Formula & System & Functional & Total magnetic moment per cell [Bohr magnetons] & max. atomic spin moment m$_{s}$ [Bohr magnetons] \\
\hline
wurtzite-kesterite Cu$_{2}$ZnSiS$_{4}$ & Br$_{\mathrm{S}}$ (site 2 of 4), 1 in every 16 substituted & r2SCAN+D3(BJ)-ATM & 1 & 0.275 \\